When the Au_i defect in silicon (charge 0, spin 1/2, about Td symmetry, nucleus: Si with 4 Si at 2.36 Å, 4.7 Å from the atom with the most spin, mean of 4 alike) is calculated with HSE06 (remark: this charge is never the stable one; probably depends on the cell's size; the isotropic part lacks core polarization), the isotropic hyperfine constant a(²⁹Si) is -20.3 MHz and the b(²⁹Si) (A∥ = a + 2b) is -0.30 MHz.

We ran DD-PBE0 on HSE06 geometries on the Al_Si defect in low quartz (silica) (charge 0, spin 1/2, about C1 symmetry, nucleus: Si with 4 O at 1.60 to 1.62 Å, 3.99 Å from the atom with the most spin) (remark: HSE06, which gave the structure, may spread the hole too far; the isotropic part lacks core polarization) and found that its isotropic hyperfine constant a(²⁹Si) is 2.19 MHz and its b(²⁹Si) (A∥ = a + 2b) is -0.47 MHz.

When the B_Si–O_N pair in beta-silicon nitride (charge -1, spin 1/2, on the N site with 3 Si at a mean 1.74 Å, about C1 symmetry, nucleus: Si with 4 N at 1.71 to 1.74 Å, 4.56 Å from the atom with the most spin) is calculated with DD-PBE0 on HSE06 geometries (remark: this charge is never the stable one; the isotropic part lacks core polarization), the isotropic hyperfine constant a(²⁹Si) is -43.9 MHz and the b(²⁹Si) (A∥ = a + 2b) is -2.30 MHz.

We ran DD-PBE0 on HSE06 geometries on a vacancy of Si next to interstitial H in 4H-SiC (space group P63mc) (4H polytype, charge -1, spin 1, on the hexagonal site of Si, about C3v symmetry, nucleus: Si with 4 C at 1.83 to 1.90 Å, 1.83 Å from the atom with the most spin, mean of 3 alike) (remark: the isotropic part lacks core polarization) and found that its isotropic hyperfine constant a(²⁹Si) is 11.4 MHz and its b(²⁹Si) (A∥ = a + 2b) is 0.07 MHz.